Q: What does r²SCAN on HSE06 geometries give for the Sr_Hf–Ta_Hf complex in ferroelectric orthorhombic hafnium oxide (charge -2, spin 1/2, about C1 symmetry, nucleus: O with 1 Ta at 2.05 Å and 2 Hf at 2.12 to 2.16 Å, 2.05 Å from the atom with the most spin) (remark: the electron may be partly the host's own)?
A: The ¹⁷O nuclear quadrupole coupling e²Qq/h is 2.42 MHz and the spin density integrated over the atom's Voronoi cell is 0.042 electrons.

Task: estimate the PBEsol result for the band of the C-H stretch of CH3 bonded to N (mixed with the antisymmetric C-H stretch of CH3 bonded to N; the higher in wavenumber of 2 such; one mode per cell) at the reacting site after the step La-O-H* + Hf(NMe2)4 → La-O-Hf(NMe2)3* + HNMe2 (earlier: LaCp3 binds at O-H and loses Cp as CpH, then H2O replaces the grafted group's Cp with OH, releasing CpH (twice)) on α-cristobalite SiO2(101) with 4.9 single silanols per nm² (1.6 nm² cell) (remark: another conformer than in r2SCAN+rVV10; other bonds also changed, which the equation doesn't show; the product may have lower forms).
Answer: average bond length for the stretching mode 1.111 Å

Q: What does RPBE at r²SCAN's lattice give for the Ga_Al–Si_Al complex in theta-alumina (charge -1, C1 symmetry, local vibrational mode: the only one, mainly a stretch of O-Si) (remark: its lab check passed, but had no case like this)?
A: The vibrational frequency in the harmonic approximation is 1028 1/cm.

Task: estimate the ωB97X-D3(BJ) result for the transition state of the gas-phase addition Ta((CH3)3CN)(N(CH3)2)3 + SiH4 → Ta((CH3)3CNH)(N(CH3)2)3(SiH3) (singlet path).
Answer: r(H–Si) for the bond being broken 1.91 Å, H-Si Mayer bond order (breaking bond) 0.36, incipient Ta–Si bond distance 2.79 Å, MBO of the forming Ta–Si bond 0.64, incipient H–N bond distance 1.37 Å and MBO of the forming H–N bond 0.32

Q: What does HSE06 give for a Br_O center in monoclinic gallium oxide (charge +2, spin 1/2, on the O site with 3 Ga at a mean 1.91 Å, about C1 symmetry, nucleus: Br with 3 Ga at 2.48 to 2.64 Å and 2 O at 2.51 to 2.81 Å, part of the defect, 2.51 Å from the atom with the most spin) (remark: this charge is never the stable one; the isotropic part lacks core polarization)?
A: The principal ⁷⁹Br hyperfine value (smallest in size) is 106 MHz, the principal ⁷⁹Br hyperfine value (middle in size) is 110 MHz and the principal ⁷⁹Br hyperfine value (largest in size) is 841 MHz.

Q: What does r²SCAN on HSE06 geometries give for a Ta_Hf center in HfZrO4 (HZO) (space group Pc) (polar orthorhombic phase, Hf and Zr in alternate (001) planes, charge -1, spin 1, about C1 symmetry, nucleus: O with 2 Zr at 2.03 to 2.17 Å and 1 Hf at 2.10 Å, 3.57 Å from the atom with the most spin) (remark: in a test radical the isotropic part was over 25% off the all-electron value)?
A: The Fermi contact hyperfine coupling a_iso of ¹⁷O is -6.01 MHz and the anisotropic ¹⁷O hyperfine coupling constant b (A∥ = a + 2b) is -1.18 MHz.

Q: What does HSE06 ΔSCF on r²SCAN+rVV10 geometries give for a Cl atom (bonded to Ta; Cl-Ta 2.30 Å) of intact adsorbed TaCl5 on bare Si(100), with buckled dimers (p(2×2)) (coverage 0.85 per nm²) (remark: not checked against measurements; partly dissociated, with a bond stretched by over 18%; at best metastable, as a reacted form is lower; less sure, as electrons probably drifted into a level that the hole pulls down; a charge-transfer final state, so the main line may lie higher)?
A: The Cl 2p3/2 BE shift from the 5-atom average of Cl bonded to Ta in gas-phase TaCl5 is -1.70 eV.